At the r2SCAN with a full core hole level, an O atom (neighbours Ga at 1.81 Å (which has 4 O), Ga at 1.86 Å (3 O), In at 2.14 Å (6 O); 3.06 Å from the defect) at an O vacancy (charge 0; the missing O was bonded to 1 Ga and 2 Zn; nearest metals Ga at 1.4 Å, Zn at 1.8 Å, Ga at 2.9 Å, Zn at 3.1 Å and Ga at 3.8 Å) in low-density amorphous InGaZnO4 (5.53 g/cm³) (1 eV smearing, energy calibration from the experimental ZnO peak position) (remark: not checked against measurements; a learned potential made the glass) shows an O K-edge absorption cross section at the 1st of 3 peaks of 0.70 Mb, an O K-edge XANES peak height (absolute cross section, 2nd of 3 peaks) of 1.10 Mb and an absolute height of the 3rd of 3 oxygen K-edge absorption peaks of 0.38 Mb.